First-principles data

Pd4Au (space group Immm, #71), +1% (010) biaxial strain
functional: HSEsol
theoretical band gap: 0.00 eV

LiHfIrGe (space group F-43m, #216)
functional: r2SCAN
formation energy: -0.84 eV/atom